DFT results

H at the coincidence interface of Mo(110) with Ti(0001) (one solute atom per 1.05 nm², matched at 15:14 surface cells, rotated by 0.4°, Ti strained by 1.4% and -0.6%) was studied in r²SCAN (remark: this method missed its lab check; an idealized interface, with no sites tried inside the Ti; the partner has distorted; the host has moments that may be an artifact), where its Rice-Wang change in cleavage work per impurity atom (negative when embrittling), impurity left on the Ti side of the cleaved interface equals -0.43 eV and its change in ideal work of separation per area, solute remaining on the Ti surface equals -0.07 J/m². boron interstitial impurity at the (111) twin interface in MnP-type NiSi (1.14 nm² per solute atom) was studied in GGA-PBEsol (remark: not checked against measurements; the cut leaves faces that lie above the crystal's plain ones), where its Rice-Wang change in cleavage work per impurity atom (negative when embrittling), impurity at its minimum-energy site on either cleaved surface equals -0.35 eV. RuAl(110) / cubic 3C-SiC(111) (Si-terminated) coincidence interface containing interstitial H (Γ = 1/1.64 atoms/nm², 13:20 interface supercell, twisted by 16.1°, SiC lattice strained 0.8% and -1.3%) was studied in r²SCAN (remark: this method missed its lab check; an idealized interface, with no sites tried inside the SiC), where its Rice-Wang ΔW$_{sep}$ per solute, solute retained on the cleaved RuAl surface (< 0 embrittling) equals -0.39 eV and its W$_{sep}$(segregated) − W$_{sep}$(clean) per unit area, solute on the RuAl fracture surface equals -0.04 J/m². S substituting for Al at the metastable form of the coincidence interface of IrAl(110) with O-terminated α-quartz SiO2(0001) (one solute atom per 1.27 nm², matched at 10:6 surface cells, rotated by 0°, SiO2 strained by 1.4% and -0.6%) was studied in RPBE (remark: the same calculation in r2SCAN missed its lab check; an idealized interface, with no sites tried inside the SiO2; the partner has distorted; the clean interface may be only metastable; the conductor would break within itself first; the fracture surfaces are metastable; the bare oxygen-rich face may have a lower form), where its Rice-Wang ΔW$_{sep}$ per solute, solute retained on the cleaved IrAl surface (< 0 embrittling) equals -2.57 eV. Within RPBE, H (interstitial) at the (110) NiAl // (0001) Ru coincidence interface (1 solute per 0.93 nm², 8:15 surface unit cell match, twist angle 30°, Ru strain -0.2% and -2.2%) (remark: the same calculation in r2SCAN missed its lab check; an idealized interface, with no sites tried inside the Ru; the conductor would break within itself first) is found to have a Rice-Wang ΔW$_{sep}$ per solute, solute retained on the cleaved NiAl surface (< 0 embrittling) of -0.45 eV. Within RPBE, Mo at the Σ5 (210)[001] symmetric tilt grain boundary in fcc Rh (one solute atom per 0.81 nm²) (remark: only its sign in r2SCAN was checked against measurements) is found to have a Rice-Wang change in cleavage work per impurity atom (negative when embrittling), impurity at its minimum-energy site on either cleaved surface of -0.16 eV. Within r²SCAN, Sc segregated at the Σ5 (310)[001] symmetric tilt grain boundary in bcc Mo (0.78 nm² per solute atom) (remark: only its sign was checked against measurements) is found to have a Rice-Wang change in cleavage work per impurity atom (negative when embrittling), impurity at its minimum-energy site on either cleaved surface of -1.37 eV and a change in work of separation per area, solute in the most favourable surface site on either side of the fracture of -0.28 J/m². Within RPBE, the N-decorated coherent Rh(111)/Ru(0001) interface (1 solute per 0.75 nm², 1:1 surface unit cell match, twist angle 0°, Ru strain -0.6% and -0.6%) (remark: the same calculation in r2SCAN missed its lab check; an idealized interface, with no sites tried inside the Ru; the conductor would break within itself first) is found to have a Rice-Wang change in cleavage work per impurity atom (negative when embrittling), impurity left on the Rh side of the cleaved interface of -2.04 eV. Within RPBE, Cl substituting for Cu at the coincidence interface of Al-terminated θ-CuAl2(001) with Ti(0001) (1 solute per 1.08 nm², 3:15 surface unit cell match, twist angle 15°, Ti strain 0.1% and -3.6%) (remark: the same calculation in r2SCAN missed its lab check; an idealized interface, with no sites tried inside the Ti; the partner has distorted; the interface was relaxed in a higher electronic state; the conductor would break within itself first) is found to have a Rice-Wang ΔW$_{sep}$ per solute, solute retained on the cleaved CuAl$_{2}$ surface (< 0 embrittling) of -0.75 eV. Within GGA-PBEsol, Cl at the (11-22)[1-100] symmetric tilt grain boundary in hcp Ru (one solute atom per 0.95 nm²) (remark: only its sign in r2SCAN was checked against measurements) is found to have a Rice-Wang change in cleavage work per impurity atom (negative when embrittling), impurity at its minimum-energy site on either cleaved surface of -5.48 eV. Pt impurity at the coincidence interface of (111)-oriented Cu and (0001)-oriented Ru (1 solute per 0.72 nm², 13:12 surface unit cell match, twist angle 16.1°, Ru strain -2.7% and -2.7%) was studied in GGA-PBEsol (remark: the same calculation in r2SCAN missed its lab check; an idealized interface, with no sites tried inside the Ru; the conductor would break within itself first), where its Rice-Wang change in cleavage work per impurity atom (negative when embrittling), impurity left on the Ru side of the cleaved interface equals 1.16 eV. Cl substituting for Ti at the coincidence interface of C54 TiSi2(001) with Ti-terminated TiN(111) (solute coverage of one atom per 1.38 nm², surface unit cells matched 7:19, relative rotation 4.2°, -3.1% and -3.6% strain on TiN, a < b < c setting) was studied in r²SCAN (remark: this method missed its lab check; an idealized interface, with no sites tried inside the TiN; the host has moments that may be an artifact; the interface was relaxed in a higher electronic state; the conductor would break within itself first), where its Rice-Wang ΔW$_{sep}$ per solute, solute retained on the cleaved TiN surface (< 0 embrittling) equals -3.94 eV and its W$_{sep}$(segregated) − W$_{sep}$(clean) per unit area, solute on the TiN fracture surface equals -0.46 J/m². Within r²SCAN, H at the Σ9 (111)/(-1-15)[1-10] asymmetric tilt grain boundary in fcc Cu (one solute atom per 1.00 nm²) (remark: only its sign was checked against measurements) is found to have a Rice-Wang change in work of separation per solute atom, solute left in its as-cleaved position (negative if embrittling) of -0.62 eV and an areal change in separation energy caused by the solute, with no solute rearrangement to other sites on the fracture surface of -0.10 J/m². Within GGA-PBEsol, O at the [1-100](11-21) STGB in hcp Ti (tilt axis [1-100], boundary plane (11-21)) (0.74 nm² per solute atom) (remark: only its sign in r2SCAN was checked against measurements; the host has moments that may be an artifact) is found to have a Rice-Wang change in cleavage work per impurity atom (negative when embrittling), impurity at its minimum-energy site on either cleaved surface of 0.01 eV. Within r²SCAN, manganese at the coincidence-lattice interface of ruthenium (0001) with the titanium-terminated (111) face of TiN (Γ = 1/1.01 atoms/nm², 16:13 interface supercell, twisted by 13.9°, TiN lattice strained 0.3% and 0.3%) (remark: this method missed its lab check; an idealized interface, with no sites tried inside the TiN; the conductor would break within itself first) is found to have a Rice-Wang change in cleavage work per impurity atom (negative when embrittling), impurity left on the Ru side of the cleaved interface of -0.58 eV and a change in ideal work of separation per area, solute remaining on the Ru surface of -0.09 J/m². H at the Rh/SiO$_{2}$ coincidence phase boundary, (111) plane of Rh against the O-terminated (0001) plane of α-quartz SiO$_{2}$ (Γ = 1/0.81 atoms/nm², 13:4 interface supercell, twisted by 13.9°, SiO$_{2}$ lattice strained -1.5% and -1.5%) was studied in r²SCAN (remark: this method missed its lab check; an idealized interface, with no sites tried inside the SiO2; the host has moments that may be an artifact; the fracture surfaces are metastable; the bare oxygen-rich face may have a lower form), where its Rice-Wang change in cleavage work per impurity atom (negative when embrittling), impurity left on the Rh side of the cleaved interface equals 0.40 eV and its change in ideal work of separation per area, solute remaining on the Rh surface equals 0.08 J/m². Within r²SCAN, Zr substituting for Ni at the Σ9 (221)[1-10] symmetric tilt grain boundary in CsCl-type NiAl (0.74 nm² per solute atom) (remark: not checked against measurements; a lower, rearranged form isn't counted; the cut leaves faces that lie above the crystal's plain ones) is found to have a Rice-Wang change in work of separation per solute atom, solute left in its as-cleaved position (negative if embrittling) of -1.30 eV, an areal change in separation energy caused by the solute, with no solute rearrangement to other sites on the fracture surface of -0.28 J/m² and an energy to transfer the solute from a substitutional site in bulk NiAl to the free-surface site where cleavage leaves it of -2.94 eV. Al substituting for Si at the coincidence interface of B20 CoSi(001) with Ti-terminated TiN(111) (Γ = 1/1.15 atoms/nm², 6:15 interface supercell, twisted by 0°, TiN lattice strained 1.5% and -2.4%) was studied in GGA-PBEsol (remark: the same calculation in r2SCAN missed its lab check; an idealized interface, with no sites tried inside the TiN; the interface was relaxed in a higher electronic state; the conductor would break within itself first), where its Rice-Wang ΔW$_{sep}$ per solute, solute retained on the cleaved CoSi surface (< 0 embrittling) equals 0.18 eV. substitutional Mo on the Al site at the Σ5 (210)[001] symmetric tilt grain boundary in L1₂-ordered Al$_{3}$Sc (1.12 nm² per solute atom) was studied in r²SCAN (remark: not checked against measurements), where its Rice-Wang change in cleavage work per impurity atom (negative when embrittling), impurity at its minimum-energy site on either cleaved surface equals 0.55 eV, its change in work of separation per area, solute in the most favourable surface site on either side of the fracture equals 0.08 J/m² and its energy to transfer the solute from a substitutional site in bulk Al$_{3}$Sc to its most stable site on either fracture surface equals -0.30 eV. Si at the Rh(111)/TiN(111) coincidence interface with Ti-terminated TiN (Γ = 1/1.00 atoms/nm², 16:13 interface supercell, twisted by 13.9°, TiN lattice strained -0.4% and -0.4%) was studied in r²SCAN (remark: this method missed its lab check; an idealized interface, with no sites tried inside the TiN; the conductor would break within itself first), where its Rice-Wang change in cleavage work per impurity atom (negative when embrittling), impurity left on the Rh side of the cleaved interface equals -0.64 eV and its change in ideal work of separation per area, solute remaining on the Rh surface equals -0.10 J/m². Si at the coincidence interface of Rh(111) with Si-terminated 3C-SiC(111) (Γ = 1/0.75 atoms/nm², 4:3 interface supercell, twisted by 30°, SiC lattice strained 0.7% and 0.7%) was studied in RPBE (remark: the same calculation in r2SCAN missed its lab check; an idealized interface, with no sites tried inside the SiC; the conductor would break within itself first; includes a transfer of charge that parted faces wouldn't have), where its Rice-Wang ΔW$_{sep}$ per solute, solute retained on the cleaved SiC surface (< 0 embrittling) equals 0.31 eV. Within RPBE, substitutional Mo at the Al site of the Σ5 (310)[001] symmetric tilt grain boundary in CsCl-type RhAl (0.84 nm² per solute atom) (remark: not checked against measurements) is found to have a Rice-Wang change in cleavage work per impurity atom (negative when embrittling), impurity at its minimum-energy site on either cleaved surface of 0.35 eV. Within r²SCAN, Pt at the coincidence boundary between Mo (001) and TiN (001) (Γ = 1/0.79 atoms/nm², 8:9 interface supercell, twisted by 45°, TiN lattice strained -0.7% and -0.7%) (remark: this method missed its lab check; an idealized interface, with no sites tried inside the TiN) is found to have a Rice-Wang ΔW$_{sep}$ per solute, solute retained on the cleaved TiN surface (< 0 embrittling) of 4.18 eV and a W$_{sep}$(segregated) − W$_{sep}$(clean) per unit area, solute on the TiN fracture surface of 0.84 J/m². H at the Al(111)/TiN(111) coincidence interface with Ti-terminated TiN (Γ = 1/0.90 atoms/nm², 13:12 interface supercell, twisted by 16.1°, TiN lattice strained -1.7% and -1.7%) was studied in RPBE (remark: the same calculation in r2SCAN missed its lab check; an idealized interface, with no sites tried inside the TiN; the fracture surfaces are metastable; the conductor would break within itself first), where its Rice-Wang change in cleavage work per impurity atom (negative when embrittling), impurity left on the Al side of the cleaved interface equals -0.19 eV. Within r²SCAN, Cu on W sites at the (211) twin boundary in C11b WSi$_{2}$ (0.85 nm² per solute atom) (remark: not checked against measurements) is found to have a Rice-Wang change in cleavage work per impurity atom (negative when embrittling), impurity at its minimum-energy site on either cleaved surface of -1.86 eV, a change in work of separation per area, solute in the most favourable surface site on either side of the fracture of -0.35 J/m² and an energy to transfer the solute from a substitutional site in bulk WSi$_{2}$ to its most stable site on either fracture surface of -2.88 eV. Within GGA-PBEsol, lead impurity at the CSL Σ5 (310)[001] symmetric tilt boundary in fcc gold (0.54 nm² per solute atom) (remark: only its sign in r2SCAN was checked against measurements) is found to have a Rice-Wang change in cleavage work per impurity atom (negative when embrittling), impurity at its minimum-energy site on either cleaved surface of -0.66 eV. Within r²SCAN, chlorine atom replacing iridium at the Σ3 [1-10](112) symmetric tilt grain boundary in IrAl of CsCl type (0.88 nm² per solute atom) (remark: not checked against measurements) is found to have a Rice-Wang change in work of separation per solute atom, solute left in its as-cleaved position (negative if embrittling) of -5.13 eV, an areal change in separation energy caused by the solute, with no solute rearrangement to other sites on the fracture surface of -0.94 J/m² and an energy to transfer the solute from a substitutional site in bulk IrAl to the free-surface site where cleavage leaves it of -6.65 eV. Cl substituting for Mo at the coincidence interface of tetragonal MoSi2(110) with N-terminated wurtzite AlN(000-1) (Γ = 1/0.71 atoms/nm², 4:9 interface supercell, twisted by 0.1°, AlN lattice strained -2.8% and -3.1%) was studied in RPBE (remark: the same calculation in r2SCAN missed its lab check; an idealized interface, with no sites tried inside the AlN; the conductor would break within itself first; the fracture surfaces are metastable; includes a transfer of charge that parted faces wouldn't have), where its Rice-Wang ΔW$_{sep}$ per solute, solute retained on the cleaved AlN surface (< 0 embrittling) equals -3.27 eV. Cl substituting for Si at the (211) twin boundary in C11b MoSi2 (one solute atom per 0.85 nm²) was studied in r²SCAN (remark: not checked against measurements), where its Rice-Wang change in cleavage work per impurity atom (negative when embrittling), impurity at its minimum-energy site on either cleaved surface equals -3.69 eV, its change in work of separation per area, solute in the most favourable surface site on either side of the fracture equals -0.69 J/m² and its energy to transfer the solute from a substitutional site in bulk MoSi$_{2}$ to its most stable site on either fracture surface equals -5.47 eV. manganese at the coincidence-lattice interface of rhodium (111) with the (0001) face of β-phase Si$_{3}$N$_{4}$ (Γ = 1/1.56 atoms/nm², 25:3 interface supercell, twisted by 30°, Si$_{3}$N$_{4}$ lattice strained 2% and 2%) was studied in r²SCAN (remark: this method missed its lab check; an idealized interface, with no sites tried inside the Si3N4; the host has moments that may be an artifact; includes a transfer of charge that parted faces wouldn't have), where its Rice-Wang ΔW$_{sep}$ per solute, solute retained on the cleaved Si$_{3}$N$_{4}$ surface (< 0 embrittling) equals 0.28 eV and its W$_{sep}$(segregated) − W$_{sep}$(clean) per unit area, solute on the Si$_{3}$N$_{4}$ fracture surface equals 0.03 J/m². Within RPBE, Cu segregated at the Σ3 (111)[1-10] symmetric tilt grain boundary in fcc Ir (0.77 nm² per solute atom) (remark: only its sign in r2SCAN was checked against measurements) is found to have a Rice-Wang change in cleavage work per impurity atom (negative when embrittling), impurity at its minimum-energy site on either cleaved surface of -0.17 eV. Cl at the coincidence interface of Cu(111) with Ta-terminated trigonal Ta2N(0001) (one solute atom per 0.72 nm², matched at 13:9 surface cells, rotated by 13.9°, Ta2N strained by -1.2% and -1.2%) was studied in GGA-PBEsol (remark: the same calculation in r2SCAN missed its lab check; an idealized interface, with no sites tried inside the Ta2N; the conductor would break within itself first), where its Rice-Wang ΔW$_{sep}$ per solute, solute retained on the cleaved Ta$_{2}$N surface (< 0 embrittling) equals -4.69 eV.